Simulation summary

| Crystal | Space group | System | Method | Remark | Magnetic moment [μB/atom] | experiment |
|---|---|---|---|---|---|---|
| Br2 Mn1 | #12 | +0.8% biaxial strain in the (001) plane | MS2 | - | 0.00 | - |
| F4 In1 Ni1 | #60 | - | PBE+U | - | 0.00 | - |
| Fe1 Mn1 Sb1 | #189 | - | AM05 | - | 1.63 | - |
| C2 Fe3 | #62 | - | PBE | - | 0.79 | - |
| Mn1 S2 Zn1 | #8 | +1% biaxial strain in the (001) plane | PBE | - | 0.00 | - |
| CrPt2CoO4 | P-1 | +2.4% biaxial strain in the (010) plane | LDA | - | 0.00 | - |
| Fe2Ni3Zn | P4/mmm | - | MS2 | - | 1.16 | - |
| Fe3AsO7 | R3m | spins alternating (0001) planes | PBE+U | - | 0.00 | - |
| O4 V1 W1 | #187 | - | PBE+D3(BJ) | - | 0.10 | - |
| Ni3 Pt2 | #139 | - | LDA | - | 0.47 | - |
| Bi2 Fe1 O6 Ru1 | #146 | +2.4% biaxial strain in the (0001) plane | PBE | not the ground state; doubtful | 0.38 | - |
| Ba2 La1 O6 Ru1 | #2 | - | r²SCAN | - | 0.30 | - |
| Co1 Fe2 Mn1 | #123 | - | PBEsol | - | 1.85 | - |
| Al2 Co1 Ta1 | #139 | - | LDA | not the ground state | 0.03 | - |
| ordered Ru3Ge0.5Si0.5 | #123 | - | r2SCAN+rVV10 | - | 0.69 | - |
| Ag2 Co1 Cu1 | #25 | +3% biaxial strain in the (001) plane | WC | - | 0.41 | - |
| FeCuIr4Se8 | F-43m | - | LDA | not the ground state | 0.28 | - |
| Cu2MnSnTe4 | I-42m | - | r²SCAN | - | 0.62 | - |
| CrFeHgZn | P4mm | at 4 GPa | MS2 | not the ground state | 1.38 | - |
| Mn1 O4 V1 | #14 | +1.6% biaxial strain in the (010) plane | WC | - | 0.67 | - |
| Ba2 Fe1 O6 Ta1 | #123 | - | LAK | not the ground state | 0.48 | - |
| Fe1 Se1 | #194 | at 3 GPa | PBEsol | - | 0.77 | - |
| tetragonal SrRuO3 | #140 | - | PBEsol | - | 0.32 | SrRuO3 (orthorhombic): saturation moment per atom 0.28 μB (low temperature) |
| MnCoPtNi | Imma | -3% biaxial strain in the (001) plane | PBEsol | doubtful | 1.25 | - |